r²SCAN predicts that a vanadium atom occupying an yttrium lattice site (site 2 of 2) in tetragonal YSi3 (I4/mmm) (1 in 8) (remark: doubtful) has a substitution energy of 2.77 eV. r²SCAN predicts that an arsenic atom occupying a sulfur lattice site (As_S) (site 1 of 4) in monoclinic CsCrP2S7 (C2) (1 in 28) has a maximum spin magnetic moment on a single atom of 2.849 μ_B. PBEsol+DMFT gives tetragonal LiNi14Au5 (I4/m) a largest persistent d-electron local moment in the paramagnet of 0.376 μ_B and an instantaneous d-shell moment (maximum over sites) of 1.024 μ_B. GGA-PBEsol gives monoclinic BaCoS2O8 (C2/m) a maximum spin magnetic moment on a single atom of 2.597 μ_B. PBEsol+D3(BJ) gives the laurionite-type SrHOI (010) surface (10.5 Å film) a CBM depth below vacuum of 1.24 eV. MACE-MPA-0 (machine-learned potential) gives orthorhombic Mn3Fe4Co (Pmm2) a K0 of 149 GPa. rSCAN predicts that the tetragonal AlB2As3 (100) surface (I-4m2) (7.1 Å film) (remark: doubtful: it includes the strain energy of another functional's geometry) has a specific surface energy of 1.00 J/m². DFT-LDA predicts that triclinic ordered Zr0.5Ti0.5Te3 (P-1) has a density of states within about 0.4 eV of the Fermi energy of 0.371 states/eV per atom.